Simulation summary

| formula | symmetry | functional | result |
|---|---|---|---|
| Fe3CoGa | Cm | phonons alone in PBEsol, with the spins held in order, at 300 K | phonon-limited electron mean free path at room temperature 15.0 nm; electron-phonon resistivity ρe-ph at room temperature 13.62 micro-ohm cm |
| chalcopyrite lithium aluminum telluride | - | an independent-particle absorption spectrum (r²SCAN, shifted to HSE06's gap) | theoretical optical absorption edge minus bandgap 0.56 eV; 589 nm birefringence 0.025; index of refraction n for 589 nm light 2.56 |